[r²SCAN on HSE06 geometries] diamond cubic Si (Fd-3m), B on Si's site next to Pt on Si's site, charge 0, spin 1/2, about C3v symmetry, nucleus: Pt with 1 B at 2.16 Å and 3 Si at 2.38 Å, part of the defect, 2.16 Å from the atom with the most spin: net spin on the atom (in its Voronoi cell) = 0.131 electrons
[PBEsol on HSE06 geometries] beta-trisilicon tetranitride (#176), tantalum interstitial, charge +2, spin 3/2, about S6 symmetry, nucleus: Ta with 6 N at 2.37 Å, part of the defect and with the most spin: net spin on the atom (in its Voronoi cell) = 2.119 electrons
[r²SCAN on HSE06 geometries] 3C-carborundum, boron replacing carbon, 3C polytype, charge 0, spin 1/2, about C1 symmetry, nucleus: Si with 3 C at 1.87 to 1.88 Å and 1 B at 2.02 Å, 2.02 Å from the atom with the most spin: net spin on the atom (in its Voronoi cell) = 0.107 electrons
[r²SCAN on HSE06 geometries] baddeleyite-type hafnium(IV) oxide, complex of nitrogen replacing oxygen and carbon replacing oxygen, charge +2, spin 1/2, on the O site with 3 Hf at a mean 2.08 Å and the O site with 3 Hf at a mean 2.08 Å, about C1 symmetry, nucleus: Hf with 5 O at 2.05 to 2.15 Å, 1 N at 2.25 Å and 1 C at 2.27 Å, 2.27 Å from the atom with the most spin: net spin on the atom (in its Voronoi cell) = 0.144 electrons
[r²SCAN on HSE06 geometries] alpha-quartz silicon(IV) oxide (#154), complex of an oxygen interstitial and the hydrogen interstitial, charge 0, spin 1/2, about C1 symmetry, nucleus: Si with 4 O at 1.60 to 1.64 Å, 2.68 Å from the atom with the most spin: net spin on the atom (in its Voronoi cell) = -0.003 electrons